Simulation summary

We ran DFT (r2SCAN) on Sc substituting for Nb in NbVGe2Sb2 (P4mm) (1 in 4) and found that its near-Fermi-level density of states (DOS, window half-width ≈ 0.4 eV) is 0.341 states/eV per atom.